Calculated properties

monoclinic Cs$_2$H$_2$Te (C2/c); GGA-PBEsol; computed direct band gap: 2.878 eV
trigonal As$_3$Ga$_2$In$_4$N$_3$ (P3m1); HSE; density of states N(E) averaged over approximately E$_F$ ± 0.4 eV: 0.086 states/eV per atom
rhombohedral CdGaSbTe (R3m); MS-PBEl; ΔE$_f$: -0.26 eV atom⁻¹
hexagonal AlAu$_2$Zr (P6$_3$/mmc), biaxially strained by -1.6% in the (0001) plane; DFT-LDA; atomic volume: 17.5 Å³ per atom
guanajuatite (Bi$_2$Se$_3$), +0.75% uniaxial deformation along [010]; r²SCAN0; computed direct band gap: 2.354 eV [lab value: unstrained Bi2Se3 (rhombohedral, R-3m): band gap 0.3 eV (single crystal)]
rhombohedral Al$_3$Rh$_4$Sc (R$\bar{3}$m); MACE-MPA-0 (machine-learned potential); bulk elastic modulus: 186 GPa
rhombohedral AlIn$_4$P$_4$Sb (R3m), -1% uniaxial deformation along [0001]; mBEEF; atomic volume: 26.1 Å³ per atom
Zr4NbCN4 (R3m), +2.4% biaxial strain in the (0001) plane; r²SCAN; lattice parameter along the a axis: 3.320 Å; lattice parameter c: 38.80 Å; density ρ: 7.070 g cm⁻³; nearest-neighbor distance averaged over all atoms: 2.299 Å; distance from zirconium to the closest atom in its first coordination shell: 2.285 Å; first-shell Zr bond distance (max.): 2.356 Å
orthorhombic Br$_3$IMgNa$_2$ (Immm), P = 1.5 GPa; r²SCAN; median energy of optical excitations: 8.452 eV
triclinic AgAuLa$_2$O$_4$ (P$\bar{1}$), -1% uniaxial deformation along [010]; PBEsol+D3(BJ) (remark: doubtful); hole conductivity effective mass (directional harmonic mean): 0.870 mₑ
orthorhombic F$_5$Hf$_2$O (Immm); SCAN+rVV10; density of states N(E) averaged over approximately E$_F$ ± 0.2 eV: 0.359 states/eV per atom
Rb4Te3Se (Pm), on the lattice of Cs4Te3Se; Hartree-Fock; median energy of optical excitations: 11.72 eV
MnFe3N4 (P-43m); r²SCAN; reflectance (589 nm): 63.57 %; refractive index n (λ = 193 nm): 1.328
tetragonal AlHf$_2$Zn (P4/mmm); r²SCAN; density of states N(E) averaged over approximately E$_F$ ± 0.2 eV: 0.755 states/eV per atom; average electron speed at the Fermi level: 3.813 10⁵ m/s; energy difference ΔE with respect to the Pmmm phase: -4.52 meV/atom
tetragonal Fe$_2$NiPd (P4/mmm); SevenNet-0 (machine-learned potential); bulk elastic modulus: 123 GPa
trigonal Al$_2$C$_4$Ti$_3$W$_3$ (P3m1); DFT-LDA; density of states N(E) averaged over approximately E$_F$ ± 0.4 eV: 0.371 states/eV per atom